Computed values

With HSE06, we obtain for V_O with extra F near the SiO<sub>2</sub>-on-4H-SiC(11-20) interface (0.6 Å into the a-SiO<sub>2</sub> from interface 1) (remark: one site in one model; shallow levels aren't counted) a stable charge state at the VBM of 4H-SiC of 1 e and a stable charge q for a Fermi energy at the 4H-SiC conduction-band edge of -1 e.